Calculated properties

Formula, Case, Method, Remark, Result
"Ga–O scission by H3PO4(aq) in a cluster model of In, Ga, Zn or Sn oxide such as IGZO or ITO (Ga(OH)2(H2O)–OZn(OH)(H2O)2)", "3 further explicit waters, etchant at 1 mol/L, a path on which the metal first binds the new group", ωB97M-V/SMD//B3LYP-D4, "this method missed its lab check; includes the metal's uptake of water; the metal may hold too few waters; forms with a further bridge, which can be much lower, were left out", electronic energy of the reactant complex relative to the separated reactants -134.0 kJ/mol; electronic energy of the first transition state relative to the separated reactants (Ga-O forms) -103.3 kJ/mol; electronic energy of the intermediate relative to the separated reactants (with the bond whole and a new group other than water on the metal) -132.2 kJ/mol; electronic energy of the second transition state relative to the separated reactants (Ga-O breaks) -84.6 kJ/mol; electronic energy of the product complex relative to the separated reactants -127.8 kJ/mol
the aqueous cleavage of the Si-H bond of Si(GeH3)2F-H (a cluster model of SiGe) by F⁻, "3 further explicit waters, etchant at 1 mol/L, associative path", ωB97M-V/SMD//B3LYP-D4, this method missed its lab check, electronic energy of the reactant complex relative to the separated reactants -30.7 kJ/mol; electronic energy of the intermediate relative to the separated reactants (adduct) -66.6 kJ/mol; electronic energy of the second transition state relative to the separated reactants (Si-H breaks and H transfer) 42.8 kJ/mol; electronic energy of the product complex relative to the separated reactants -120.8 kJ/mol